{"compound": "Fe₄AsP", "space_group": "Imma", "method": "HSE", "remark": "not the ground state; doubtful: it relaxed to a cell whose proportions differ from the given one's by over 8%", "net magnetic moment μ [μB/atom]": 2.12}
{"compound": "Ta-Hf-W-Mo compound TaHfWMo", "space_group": "F-43m", "system": "at the lattice parameters of TaNbWMo", "method": "r²SCAN", "average nearest-neighbor distance ⟨dNN⟩ [Å]": 2.791, "average of the 8 shortest interatomic distances from the Hf site [Å]": 2.791}
{"compound": "Cu₂Al₂TeSeS₂", "space_group": "P1", "method": "r2SCAN+D3(BJ)-ATM", "enthalpy of formation [eV atom⁻¹]": -0.77}
{"compound": "In3GaP2Sb2", "space_group": "R3m", "system": "+3.6% biaxial strain in the (0001) plane, other dimensions held", "method": "r²SCAN", "min. optical phonon freq. at Γ (imag. as negative) [1/cm]": 34.35}